Computed values

Within DD-PBE0 on HSE06 geometries, Hf at the Ga position (HfGa) in 3C-GaP (charge 0, spin 1/2, about D2 symmetry, nucleus: P with 4 Ga at 2.35 to 2.36 Å, 5.97 Å from the atom with the most spin, mean of 4 alike) is found to have a net spin on the atom (in its Voronoi cell) of 0.003 electrons.